Simulation summary

[BEEF-vdW] ordered Ga0.2Al0.8P (I-4, No. 82): calculated smallest valence-to-conduction band gap at the same k-point = 2.317 eV
[B3PW91] CaMg2P2 (P-3m1, No. 164), -1.2% uniaxial strain parallel to [0001]: calculated smallest valence-to-conduction band gap at the same k-point = 3.578 eV, ΔE vs. the undeformed cell = 0.991 meV per atom, uniaxial stress (+ tensile, − compressive) = -1.138 GPa
[evGW@r2SCAN] barium hexafluorozirconate (Cmme, No. 67): calculated smallest valence-to-conduction band gap at the same k-point = 12.06 eV
[DFT (PBEsol)] Cd2Pb3S3Se2 (Imm2, No. 44), in the Cd2Hg3S3Se2 lattice: calculated smallest valence-to-conduction band gap at the same k-point = 0.297 eV
[hybrid DFT (HSE06)] Pb3Mg2S5 (R-3m), on the lattice of Pb3Cd2S5: calculated smallest valence-to-conduction band gap at the same k-point = 1.547 eV
[r2SCANh] Zn3S2Te (I-4m2): calculated smallest valence-to-conduction band gap at the same k-point = 2.188 eV
[PBE0] MgGe4Se5 (C2/m, No. 12): calculated smallest valence-to-conduction band gap at the same k-point = 1.329 eV
[SCAN0] ordered Ga0.5Al0.5P0.5Sb0.5 (Pmm2, No. 25): calculated smallest valence-to-conduction band gap at the same k-point = 1.833 eV
[hybrid DFT (HSE06)] Ba2InO3F (P4/nmm, No. 129): calculated smallest valence-to-conduction band gap at the same k-point = 4.465 eV
[DD-RSH-CAM] MgHg2Zn3S6 (P3m1, No. 156): calculated smallest valence-to-conduction band gap at the same k-point = 2.337 eV
[r2SCAN+SOC] RbCsAg3AuAs2 (Cm, No. 8), in the RbCsAg3AuP2 lattice: calculated smallest valence-to-conduction band gap at the same k-point = 1.069 eV
[WC] BaRaCaTeO6 (F-43m, No. 216): calculated smallest valence-to-conduction band gap at the same k-point = 3.217 eV
[r2SCAN+rVV10] Pb5SnTe6 (C2/m, No. 12): calculated smallest valence-to-conduction band gap at the same k-point = 0.708 eV
[DFT-LDA] CdSnF6 (P312), on the lattice of MgSnF6: calculated smallest valence-to-conduction band gap at the same k-point = 4.070 eV
[hybrid DFT (HSE06)] ordered AlP0.5As0.25Sb0.25 (Amm2, No. 38), biaxially strained by -0.75% in the (001) plane: calculated smallest valence-to-conduction band gap at the same k-point = 1.281 eV
[PBEsol0] HfTi2SiO8 (Cmm2, No. 35): calculated smallest valence-to-conduction band gap at the same k-point = 4.113 eV
[GW (G0W0 from PBE)] KLi2LaP2 (P-3m1, No. 164): calculated smallest valence-to-conduction band gap at the same k-point = 1.929 eV
[hybrid DFT (HSE06)] Ca4LaB3O10 (Cm, No. 8), pressurized to 10 GPa: calculated smallest valence-to-conduction band gap at the same k-point = 6.493 eV
[HISS+SOC] In3Ga3P4Sb2 (P3m1, No. 156), shear strain of +1.5% between the [11-20] and [1-100] directions (remark: doubtful: the gap is so narrow that the bands may be crossed or inverted): calculated smallest valence-to-conduction band gap at the same k-point = 0.033 eV
[DSH] Ba2GaTaO6 (Fm-3m, No. 225): calculated smallest valence-to-conduction band gap at the same k-point = 6.404 eV
[DFT-LDA] Li6PO5I (F-43m, No. 216): calculated smallest valence-to-conduction band gap at the same k-point = 5.320 eV
[TASK] PtTeSe4 (C2/m, No. 12): calculated smallest valence-to-conduction band gap at the same k-point = 0.568 eV
[MVS] YAlN2 (P3m1, No. 156), -1.5% uniaxial strain parallel to [1-100]: calculated smallest valence-to-conduction band gap at the same k-point = 3.285 eV
[GW (G0W0 from PBE)] Au2HgSiS3Se (Cm, No. 8): calculated smallest valence-to-conduction band gap at the same k-point = 1.523 eV
[HSE03] ordered Sc0.75Al0.25N (R-3m, No. 166): calculated smallest valence-to-conduction band gap at the same k-point = 2.431 eV
[mTASK] kesterite CZTS: calculated smallest valence-to-conduction band gap at the same k-point = 1.084 eV
[OFR2] SnGe2S6 (C2/c, No. 15): calculated smallest valence-to-conduction band gap at the same k-point = 2.022 eV
[DFT (r2SCAN)] SnZrSiGeO7 (P1, No. 1): calculated smallest valence-to-conduction band gap at the same k-point = 3.457 eV
[r2SCAN+D3(BJ)] YSbO4 (P21/c, No. 14): calculated smallest valence-to-conduction band gap at the same k-point = 3.092 eV
[HLE17] Ba2LaTaO6 (C2/m, No. 12), pressurized to 5 GPa: calculated smallest valence-to-conduction band gap at the same k-point = 3.745 eV
[DFT (PBEsol)] CdSiGeO5 (C2/c, No. 15): calculated smallest valence-to-conduction band gap at the same k-point = 2.104 eV
[HISS] ordered In0.5Al0.5As0.5Sb0.5 (R3m, No. 160): calculated smallest valence-to-conduction band gap at the same k-point = 0.693 eV